Simulation summary

α-LiMgP by r²SCAN → formation energy -0.91 eV/atom
L12 Pt$_3$Cd by HSE06 → formation energy -0.27 eV/atom
orthorhombic RuMoCN (space group Amm2, no. 38) by PBEsol → formation energy 0.05 eV/atom
trigonal Hf$_2$PtS$_2$Se$_4$ (space group P3m1, no. 156) by rVV10 → formation energy -1.05 eV/atom
rhombohedral LaNi$_2$In (space group R$\bar{3}$m, no. 166) by HSE06 → formation energy -0.41 eV/atom
trigonal ErSc$_3$In$_2$N$_6$ (space group P3m1, no. 156) by r²SCAN → formation energy -1.46 eV/atom
MgZn5S4Te2 (space group Cm) by PBEsol → formation energy -0.73 eV/atom
cubic Ti$_6$PdSn (space group Pm$\bar{3}$, no. 200) by PET-MAD-S 1.6 (machine-learned potential) → formation energy -0.31 eV/atom
Sc3Ni2Ga (space group P4/mmm) by vdW-DF-cx (remark: doubtful: it includes the strain energy of another functional's geometry) → formation energy -0.57 eV/atom
orthorhombic PtTiCu$_2$ (space group Cmmm, no. 65) by HSE06 → formation energy -0.23 eV/atom
monoclinic Cs$_4$H$_4$TeS$_3$ (space group Cm, no. 8) by PBEsol → formation energy -0.64 eV/atom
LaNb2Ru3 (space group P4/mmm) by HSE06 → formation energy -0.38 eV/atom
CaScAu2Pb2 (space group P-3m1) by r2SCAN+rVV10 → formation energy -0.57 eV/atom
tetragonal Y$_4$Ti$_4$Ga$_3$Ge (space group I4mm, no. 107) by PET-OMat-S (machine-learned potential) → formation energy -0.50 eV/atom
monoclinic Al$_8$P$_3$As$_4$Sb (space group Pm, no. 6) by r2SCAN+D3(BJ)-ATM (remark: doubtful: it includes the strain energy of another functional's geometry) → formation energy -0.58 eV/atom
tetragonal AgAlSiTe$_4$ (space group I$\bar{4}$, no. 82) by LDA → formation energy -0.18 eV/atom
Ba2Sr2Zn (space group P4/mmm) by PET-OMat-S (machine-learned potential) → formation energy -0.02 eV/atom
rhombohedral AuSn$_2$Sb (space group R$\bar{3}$m, no. 166) by r²SCAN → formation energy -0.03 eV/atom
Sr2MgPbS4 (space group P2/m) by LDA → formation energy -1.76 eV/atom
rhombohedral Mg$_2$Cu$_3$As (space group R$\bar{3}$m, no. 166) by MACE-MPA-0 (machine-learned potential) → formation energy -0.16 eV/atom
hexagonal Mg$_3$CuAl$_3$Si$_2$ (space group P$\bar{6}$2m, no. 189) by TM → formation energy -0.13 eV/atom
tetragonal Ca$_3$AsClBr$_2$ (space group P4/mmm, no. 123) by TM → formation energy -2.00 eV/atom
rhombohedral Sr$_2$ScSbO$_6$ (space group R$\bar{3}$, no. 148) by r²SCAN → formation energy -2.97 eV/atom
cubic Ba$_4$O$_3$ (space group P$\bar{4}$3m, no. 215) by LDA → formation energy -2.40 eV/atom